DFT results

* ScRh3B in Pm-3m, neutral Sc-on-Rh antisite, 40-atom cell: PBEsol density of states within about 0.4 eV of the Fermi level 0.405 states/eV per atom
* Li2AgAl in F-43m, neutral Al-on-Li antisite (next to 4 Al and 4 Li), 32-atom cell: PBEsol density of states within about 0.4 eV of the Fermi level 0.308 states/eV per atom
* CSi7 in Amm2, neutral Si-on-C antisite, 32-atom cell: PBEsol density of states within about 0.4 eV of the Fermi level 0.110 states/eV per atom
* Ti2GaC MAX phase in #194, neutral C vacancy defect, 32-atom cell: vdW-DF-cx density of states within about 0.4 eV of the Fermi level 0.465 states/eV per atom
* CdB4Sn in #47: r2SCAN density of states within about 0.4 eV of the Fermi level 0.242 states/eV per atom
* SrCaHfRuO6 in #82: PBEsol density of states within about 0.4 eV of the Fermi level 0.299 states/eV per atom, spin polarisation near the Fermi level -68.20 %, largest spin moment on one atom 1.058 μB
* Hf2Zr2CN3 in #166, W dopant on a Zr site, 1 in 8: rev-vdW-DF2 density of states within about 0.4 eV of the Fermi level 0.259 states/eV per atom
* CoPt3Si4 in #6: r²SCAN+rVV10 density of states within about 0.4 eV of the Fermi level 0.246 states/eV per atom